* PtNi5CoFe [#71]: EAM (force field) S-wave velocity of the polycrystalline material 2.515 km s⁻¹, θD from elastic constants 375.5 K
* Zn2Lu2AlGaSe2Te6 [P1]: SevenNet-l3i5 (machine-learned potential) S-wave velocity of the polycrystalline material 1.492 km s⁻¹, θD from elastic constants 154.6 K
* Mo3PtSe2S2Te4 [Cm]: PET-MAD-S 1.6 (machine-learned potential) S-wave velocity of the polycrystalline material 2.063 km s⁻¹, θD from elastic constants 241.7 K
* Sc3Zr5Si [#42]: MACE-MPA-0 (machine-learned potential) S-wave velocity of the polycrystalline material 2.609 km s⁻¹, θD from elastic constants 312.0 K
* Rh3NiGa2 [P4/mmm]: PBEsol S-wave velocity of the polycrystalline material 2.691 km s⁻¹, θD from elastic constants 382.8 K
* Ge9C [#8]: PBEsol S-wave velocity of the polycrystalline material 3.151 km s⁻¹, θD from elastic constants 380.7 K
* HfZr3Mn4Rh4Ge4 [P-43m]: PBEsol S-wave velocity of the polycrystalline material 2.886 km s⁻¹, θD from elastic constants 396.5 K
* Cd2Zn2Y2Mg [#12]: HSE06 S-wave velocity of the polycrystalline material 2.150 km s⁻¹, θD from elastic constants 253.3 K
* ordered Sr3As0.5P1.5 [#8]: PET-OMAD-S (machine-learned potential) S-wave velocity of the polycrystalline material 2.092 km s⁻¹, θD from elastic constants 223.5 K
* Ni6PtPd3Co6 [#42]: PET-OMat-S (machine-learned potential) S-wave velocity of the polycrystalline material 2.911 km s⁻¹, θD from elastic constants 420.9 K
* SnGe2SiSeS7 [P1]: PET-OMat-S (machine-learned potential) S-wave velocity of the polycrystalline material 1.908 km s⁻¹, θD from elastic constants 209.9 K
* Ni5Rh2Co4 [#1]: MACE-MPA-0 (machine-learned potential) S-wave velocity of the polycrystalline material 3.356 km s⁻¹, θD from elastic constants 490.6 K
* ordered Al2Te0.5S2.5 [#44]: PET-OMat-S (machine-learned potential) S-wave velocity of the polycrystalline material 2.778 km s⁻¹, θD from elastic constants 311.3 K
* ordered RbTe0.5Se0.5S2 [#1]: PBEsol S-wave velocity of the polycrystalline material 1.416 km s⁻¹, θD from elastic constants 151.2 K
* ordered YSn0.75Si1.25 [#5]: PBEsol S-wave velocity of the polycrystalline material 1.957 km s⁻¹, θD from elastic constants 233.4 K
* SrCa2Cu3O6 [C2/m]: SevenNet-0 (machine-learned potential) S-wave velocity of the polycrystalline material 3.420 km s⁻¹, θD from elastic constants 487.9 K
* ordered Ba3Mo0.5W1.5O9 [#146]: PET-OMAD-S (machine-learned potential) S-wave velocity of the polycrystalline material 1.933 km s⁻¹, θD from elastic constants 264.7 K
* Ca3Hf2TiIr3Ga3 [Imm2]: PET-OMat-S+D3(BJ) (machine-learned potential) S-wave velocity of the polycrystalline material 2.212 km s⁻¹, θD from elastic constants 286.9 K
* BiAu2AgCa4 [#166]: PBEsol S-wave velocity of the polycrystalline material 1.530 km s⁻¹, θD from elastic constants 173.8 K
* ordered BaSe0.4S0.4Te0.2 [#8]: PET-OMAD-S (machine-learned potential) S-wave velocity of the polycrystalline material 2.068 km s⁻¹, θD from elastic constants 208.9 K
* Al2Ru4Sc3Lu3 [#139]: PET-OMAD-S (machine-learned potential) S-wave velocity of the polycrystalline material 2.564 km s⁻¹, θD from elastic constants 324.8 K
* Ti2TaSi4Ge2 [C2]: r2SCAN S-wave velocity of the polycrystalline material 4.459 km s⁻¹, θD from elastic constants 596.6 K
* NiCu2Pt6WMo2 [#38]: MACE-MPA-0 (machine-learned potential) S-wave velocity of the polycrystalline material 2.368 km s⁻¹, θD from elastic constants 322.1 K
* WMo2Nb2Ta [#12]: PET-MAD-S 1.6 (machine-learned potential) S-wave velocity of the polycrystalline material 2.276 km s⁻¹, θD from elastic constants 296.4 K
* Co7Ti5 [#164]: r2SCAN (remark: doubtful) S-wave velocity of the polycrystalline material 2.540 km s⁻¹, θD from elastic constants 364.1 K
* AlFe2MnNb2 [#63]: PET-OMat-S (machine-learned potential) S-wave velocity of the polycrystalline material 3.356 km s⁻¹, θD from elastic constants 464.6 K
* Zn7S3Te3Se [Cm]: MACE-MPA-0 (machine-learned potential) S-wave velocity of the polycrystalline material 2.164 km s⁻¹, θD from elastic constants 247.5 K
* Al3SbAs2 [#63]: r2SCAN S-wave velocity of the polycrystalline material 2.566 km s⁻¹, θD from elastic constants 316.0 K
* MoTaTi4Zr2Ge4 [#107]: PET-MAD-S 1.6 (machine-learned potential) S-wave velocity of the polycrystalline material 2.550 km s⁻¹, θD from elastic constants 331.9 K
* Rh4PtV3 [#38]: MACE-MPA-0 (machine-learned potential) S-wave velocity of the polycrystalline material 2.813 km s⁻¹, θD from elastic constants 389.3 K
* SnAg2MgTe2Se2 [#42]: SevenNet-l3i5 (machine-learned potential) S-wave velocity of the polycrystalline material 1.471 km s⁻¹, θD from elastic constants 156.6 K
* ordered Sn0.25Ge0.5Si0.25Se1.75S0.25 [#1]: PET-OMat-S (machine-learned potential) S-wave velocity of the polycrystalline material 1.536 km s⁻¹, θD from elastic constants 162.8 K